DFT results

Formula; Case; Functional; Remark; Result
a-SiBCN containing 8 at.% H (Si28B24N54C8H10 cell); reaction Si-N + H2 → Si-H + H-N of one molecule with one Si-N bond, at one 1.9 Å bond picked for a low product, with the attacked Si bonded to 3 N and 1 C, and the leaving N to 1 B and 2 Si at angles of 103° and 154° to the bond, with the molecule beside it, before it reacts; r²SCAN+rVV10; "the glass is a bond-switching model; other bonds change too"; "Si–N distance for the scissile bond (attacked to departing atom) 1.96 Å; distance of the molecule's attacking hydrogen atom from the attacked silicon atom 2.31 Å; d(H_attacking–H_transferred) 0.75 Å; N(leaving)–H(transferred) distance 2.11 Å"
a-SiOCN containing 11 at.% H (Si40O40N18C10H14 cell); reaction Si-N + HCl → Si-Cl + H-N of one molecule with one Si-N bond, at one 1.75 Å bond picked for a low product, with the attacked Si bonded to 2 O and 2 N, and the leaving N to 3 Si at angles of 125° and 126° to the bond, with the molecule beside it, before it reacts; r²SCAN+rVV10; the glass is a bond-switching model; "Si–N distance for the scissile bond (attacked to departing atom) 1.75 Å; internuclear distance r between the attacked silicon and the chlorine of the attacking molecule 3.84 Å; r(Cl_mol···H_transferred) 1.29 Å; N(leaving)–H(transferred) distance 4.59 Å"
amorphous Si3N4 network; reaction Si-N + NH3 → Si-NH2 + H-N of one molecule with one Si-N bond, after reaction at one 1.8 Å bond chosen for a low-lying TS, a site with 4 N neighbors on the attacked Si and 3 Si on the leaving N, at 114° and 115° to the bond; r²SCAN+rVV10; "a learned potential made the glass; other bonds change too; the attacked bond doesn't fully break"; "Si–N distance for the scissile bond (attacked to departing atom) 2.01 Å; internuclear distance r between the attacked silicon and the nitrogen of the attacking molecule 1.89 Å; r(N_mol···H_transferred) 3.54 Å; N(leaving)–H(transferred) distance 1.03 Å"
amorphous SiCN:H dielectric whose H atomic fraction is 21% (represented by Si46N32C26H28); reaction Si-N + H2O → Si-OH + H-N of one molecule with one Si-N bond, at one 1.79 Å bond picked as typical, with the attacked Si bonded to 3 N and 1 C, and the leaving N to 3 Si at angles of 116° and 120° to the bond, with the molecule beside it, before it reacts; r²SCAN+rVV10; the glass is a bond-switching model; "Si–N distance for the scissile bond (attacked to departing atom) 1.79 Å; internuclear distance r between the attacked silicon and the oxygen of the attacking molecule 3.70 Å; r(O_mol···H_transferred) 0.99 Å; N(leaving)–H(transferred) distance 4.06 Å"
amorphous SiCN:H dielectric whose H atomic fraction is 39% (represented by Si36N22C28H54); reaction Si-N + HBr → Si-Br + H-N of one molecule with one Si-N bond, at one 1.79 Å bond picked for a low product, with the attacked Si bonded to 4 N, and the leaving N to 3 Si at angles of 112° and 127° to the bond, in the product; r²SCAN+rVV10; the glass is a bond-switching model; "Si–N distance for the scissile bond (attacked to departing atom) 3.17 Å; internuclear distance r between the attacked silicon and the bromine of the attacking molecule 2.29 Å; r(Br_mol···H_transferred) 5.01 Å; N(leaving)–H(transferred) distance 1.01 Å"
amorphous Hf2Si2O5N2 network; reaction Si-N + H2O → Si-OH + H-N of one molecule with one Si-N bond, at one 1.7 Å bond picked as typical, with the attacked Si bonded to 2 O and 2 N, and the leaving N to 3 Si at angles of 122° and 123° to the bond, with the molecule beside it, before it reacts; r²SCAN+rVV10; "a learned potential made the glass; other bonds change too"; "Si–N distance for the scissile bond (attacked to departing atom) 1.70 Å; internuclear distance r between the attacked silicon and the oxygen of the attacking molecule 4.85 Å; r(O_mol···H_transferred) 0.97 Å; N(leaving)–H(transferred) distance 4.87 Å"
silicon-rich hydrogenated amorphous silicon nitride (SiN:H) with 13% H (modelled as Si52N56H16); reaction Si-N + H2 → Si-H + H-N of one molecule with one Si-N bond, at one 1.79 Å bond picked for a low transition state, with the attacked Si bonded to 2 N and 2 Si, and the leaving N to 3 Si at angles of 112° and 115° to the bond, in the product; r²SCAN+rVV10; "the glass is a bond-switching model; the attacked bond doesn't fully break"; "Si–N distance for the scissile bond (attacked to departing atom) 2.07 Å; distance of the molecule's attacking hydrogen atom from the attacked silicon atom 1.56 Å; d(H_attacking–H_transferred) 1.88 Å; N(leaving)–H(transferred) distance 1.03 Å"
amorphous Si4O5N2 network; reaction Si-N + H2O → Si-OH + H-N of one molecule with one Si-N bond, at one 1.84 Å bond picked for a low transition state and for a low product, with the attacked Si bonded to 3 O and 1 N, and the leaving N to 3 Si at angles of 110° and 142° to the bond, in the product; r²SCAN+rVV10; a learned potential made the glass; "Si–N distance for the scissile bond (attacked to departing atom) 3.58 Å; internuclear distance r between the attacked silicon and the oxygen of the attacking molecule 1.63 Å; r(O_mol···H_transferred) 1.63 Å; N(leaving)–H(transferred) distance 1.03 Å"
hydrogenated amorphous silicon nitride (SiN:H) with 20% H (modelled as Si44N62H26); reaction Si-N + HBr → Si-Br + H-N of one molecule with one Si-N bond, at one 1.79 Å bond picked for a low transition state, with the attacked Si bonded to 1 H and 3 N, and the leaving N to 1 H and 2 Si at angles of 119° and 126° to the bond, in the product; r²SCAN+rVV10; "the glass is a bond-switching model; the molecule falls apart with no barrier; the attacked bond doesn't fully break"; "Si–N distance for the scissile bond (attacked to departing atom) 2.14 Å; internuclear distance r between the attacked silicon and the bromine of the attacking molecule 2.51 Å; r(Br_mol···H_transferred) 2.60 Å; N(leaving)–H(transferred) distance 1.03 Å"
amorphous Si2N2O network; reaction Si-N + HBr → Si-Br + H-N of one molecule with one Si-N bond, at one 1.76 Å bond picked as typical, with the attacked Si bonded to 1 O and 3 N, and the leaving N to 3 Si at angles of 134° and 139° to the bond, in the product; r²SCAN+rVV10; "a learned potential made the glass; the molecule splits at another bond first"; "Si–N distance for the scissile bond (attacked to departing atom) 3.17 Å; internuclear distance r between the attacked silicon and the bromine of the attacking molecule 2.25 Å; r(Br_mol···H_transferred) 2.82 Å; N(leaving)–H(transferred) distance 1.01 Å"